Computed values

Task: estimate the r2SCAN meta-GGA result for a neutral Ti vacancy in Ti2SiGeO8 (Immm) (36-atom cell) (remark: doubtful: the moment doesn't fit the electron count, so bands are partly filled on this k-mesh).
Answer: total spin moment m$_{s}$ of the cell 3.639 μ_B and largest on-site spin moment 0.621 μ_B

Q: What does DFT (PBEsol) give for Ni incorporated on the Li sublattice in alpha-LiFeO2-type LiInO$_{2}$ (25% Ni doping, +1.2% biaxial strain in the (001) plane) (remark: doubtful: the moment doesn't fit the electron count, so bands are partly filled on this k-mesh)?
A: The total spin moment m$_{s}$ of the cell is 1.209 μ_B and the largest on-site spin moment is 1.103 μ_B.

Q: What does DFT (PBEsol) give for a neutral As vacancy in InAl2P2As (P3m1) (24-atom cell) (remark: doubtful: the moment doesn't fit the electron count, so bands are partly filled on this k-mesh)?
A: The total spin moment m$_{s}$ of the cell is 0.776 μ_B and the largest on-site spin moment is 0.084 μ_B.

Q: What does WC give for Mn incorporated on the Si sublattice (next to 4 Ge) in Ge$_{2}$Si (C2/m) (dopant: Mn, 25%)?
A: The total spin moment m$_{s}$ of the cell is 3.046 μ_B and the largest on-site spin moment is 3.182 μ_B.

Q: What does r2SCAN meta-GGA give for a neutral Li vacancy in LiC (Immm) (32 atoms/cell)?
A: The total spin moment m$_{s}$ of the cell is 0.999 μ_B and the largest on-site spin moment is 0.088 μ_B.

Q: What does DFT (PBE) give for N incorporated on the O sublattice (site 1 of 5) in triclinic Mg$_{2}$B$_{2}$O$_{5}$ (dopant: N, 5%)?
A: The total spin moment m$_{s}$ of the cell is 1 μ_B and the largest on-site spin moment is 0.556 μ_B.

Task: estimate the DFT (PBEsol) result for As incorporated on the O sublattice (3-fold site) in M'-YTaO$_{4}$ (P2/c) (1/16 substitution).
Answer: total spin moment m$_{s}$ of the cell 0.999 μ_B and largest on-site spin moment 0.291 μ_B

Task: estimate the r2SCAN meta-GGA result for H incorporated on the F sublattice in CaCrF$_{4}$ (I4/mcm) (1/16 substitution).
Answer: total spin moment m$_{s}$ of the cell 16 μ_B and largest on-site spin moment 3.777 μ_B

Q: What does r2SCAN meta-GGA give for Al incorporated on the Sn sublattice in ZnSnO$_{3}$ (P2/c) (dopant: Al, 12.5%) (remark: doubtful)?
A: The total spin moment m$_{s}$ of the cell is 0.999 μ_B and the largest on-site spin moment is 0.214 μ_B.

Task: estimate the rev-vdW-DF2 result for a neutral W interstitial in WMoSe$_{4}$ (P$\bar{3}$m1) (36 atoms/cell) (remark: doubtful).
Answer: total spin moment m$_{s}$ of the cell 0.315 μ_B and largest on-site spin moment 0.042 μ_B

Task: estimate the DFT (PBEsol) result for a neutral Si vacancy in willemite-II Si3N4 (I-43d) (28-atom cell).
Answer: total spin moment m$_{s}$ of the cell 4 μ_B and largest on-site spin moment 0.440 μ_B

Q: What does PBE+D3(BJ) give for As substituting for S (site 1 of 2) in ZrSnS2Se2 (P3m1) (12.5% As) (remark: doubtful)?
A: The total spin moment m$_{s}$ of the cell is 0.390 μ_B and the largest on-site spin moment is 0.064 μ_B.

Q: What does DFT (PBEsol) give for a neutral O vacancy (next to 1 Ti) in Ba$_{2}$ZrTiO$_{6}$ (P4mm) (30 atoms/cell) (remark: doubtful: the moment doesn't fit the electron count, so bands are partly filled on this k-mesh)?
A: The total spin moment m$_{s}$ of the cell is 1.777 μ_B and the largest on-site spin moment is 0.311 μ_B.

Q: What does DFT (PBE) give for a neutral Zn vacancy (site 1 of 2) in AgZn$_{2}$InSe$_{4}$ (P1) (32 atoms/cell) (remark: doubtful)?
A: The total spin moment m$_{s}$ of the cell is 0.388 μ_B and the largest on-site spin moment is 0.048 μ_B.

Task: estimate the DFT-LDA result for a neutral Ga vacancy (next to 1 Ga and 3 S) in a sheet of Ga$_{2}$SeS (36 atoms/cell) (remark: doubtful: the moment doesn't fit the electron count, so bands are partly filled on this k-mesh).
Answer: total spin moment m$_{s}$ of the cell 0.835 μ_B and largest on-site spin moment 0.088 μ_B

Task: estimate the r2SCAN+rVV10 result for a neutral B vacancy in SrB$_{6}$ (Pm$\bar{3}$m) (56 atoms/cell) (remark: doubtful: the moment doesn't fit the electron count, so bands are partly filled on this k-mesh).
Answer: total spin moment m$_{s}$ of the cell 1.1 μ_B and largest on-site spin moment 0.272 μ_B

Q: What does DFT (PBE) give for a neutral Zn vacancy (site 5 of 5) in Zn5S4Se (Cm) (30-atom cell) (remark: doubtful)?
A: The total spin moment m$_{s}$ of the cell is 0.459 μ_B and the largest on-site spin moment is 0.052 μ_B.

Task: estimate the DFT (PBE) result for Zn substituting for In in ScInSi2O7 (C2) (1 in 4) (remark: doubtful).
Answer: total spin moment m$_{s}$ of the cell 0.000 μ_B and largest on-site spin moment 0.000 μ_B

Q: What does DFT (PBEsol) give for N substituting for C in zinc-blende GeC (F-43m) (1 in 16) (remark: doubtful)?
A: The total spin moment m$_{s}$ of the cell is 0.000 μ_B and the largest on-site spin moment is 0.000 μ_B.

Task: estimate the HSEsol result for La substituting for Gd in GdO (F-43m) (1 in 16).
Answer: total spin moment m$_{s}$ of the cell 120.8 μ_B and largest on-site spin moment 7.021 μ_B

Q: What does DFT (PBEsol) give for N incorporated on the O sublattice (site 1 of 4) in n = 3 Ruddlesden–Popper Sr$_{4}$Ti$_{3}$O$_{10}$ (dopant: N, 5%) (remark: doubtful)?
A: The total spin moment m$_{s}$ of the cell is 1 μ_B and the largest on-site spin moment is 0.470 μ_B.

Task: estimate the PW91 result for a neutral Zn vacancy in MgCaZnO$_{3}$ (P3m1) (24 atoms/cell).
Answer: total spin moment m$_{s}$ of the cell 2 μ_B and largest on-site spin moment 0.486 μ_B

Q: What does DFT-LDA give for Cl substituting for Se in 2H-WSe2 (P63/mmc) (under -0.5% of biaxial strain in the (0001) plane, 1 in 16) (remark: doubtful: the cell isn't fully relaxed)?
A: The total spin moment m$_{s}$ of the cell is 0.001 μ_B and the largest on-site spin moment is 0.001 μ_B.

Task: estimate the rSCAN result for a neutral Al antisite on the As site in Al$_{2}$AsP (P$\bar{4}$m2) (32 atoms/cell).
Answer: total spin moment m$_{s}$ of the cell 2 μ_B and largest on-site spin moment 0.182 μ_B

Q: What does vdW-DF-cx give for Bi incorporated on the Pt sublattice (next to 6 Se) in PtSSe (P3m1) (1/8 substitution) (remark: doubtful)?
A: The total spin moment m$_{s}$ of the cell is 0.001 μ_B and the largest on-site spin moment is 0.000 μ_B.

Q: What does PBE+D3(BJ) give for Bi incorporated on the Te sublattice (site 2 of 2) in In$_{4}$Te$_{2}$SeS (P3m1) (12.5% Bi doping, -3% biaxial strain in the (0001) plane) (remark: doubtful: the moment doesn't fit the electron count, so bands are partly filled on this k-mesh)?
A: The total spin moment m$_{s}$ of the cell is 0.662 μ_B and the largest on-site spin moment is 0.150 μ_B.

Task: estimate the r2SCAN+D3(BJ) result for a neutral Se antisite on the P site in AlPSe$_{4}$ (C2) (36 atoms/cell).
Answer: total spin moment m$_{s}$ of the cell 1 μ_B and largest on-site spin moment 0.138 μ_B

Q: What does SCAN give for N incorporated on the O sublattice (site 2 of 2) in GeSiO$_{4}$ (C222$_{1}$) (1/16 substitution)?
A: The total spin moment m$_{s}$ of the cell is 1 μ_B and the largest on-site spin moment is 0.613 μ_B.

Task: estimate the DFT (PBE) result for a neutral I vacancy in Ca$_{2}$NI (R$\bar{3}$m) (28 atoms/cell).
Answer: total spin moment m$_{s}$ of the cell 1 μ_B and largest on-site spin moment 0.019 μ_B

Task: estimate the DFT (PBEsol) result for vanadium incorporated on the W sublattice in a sheet of WS$_{2}$ (dopant: V, 14.3%) (remark: doubtful).
Answer: total spin moment m$_{s}$ of the cell 0.333 μ_B and largest on-site spin moment 0.109 μ_B

Task: estimate the PBE+D3(BJ) result for a neutral As vacancy (site 2 of 3) in In$_{4}$Al$_{2}$As$_{3}$Sb$_{3}$ (P1) (24 atoms/cell) (remark: doubtful).
Answer: total spin moment m$_{s}$ of the cell 0.002 μ_B and largest on-site spin moment 0.000 μ_B

Task: estimate the revTPSS result for a neutral Al-on-P antisite (site 1 of 3) in Al4P3As (Pm) (32-atom cell).
Answer: total spin moment m$_{s}$ of the cell 2 μ_B and largest on-site spin moment 0.165 μ_B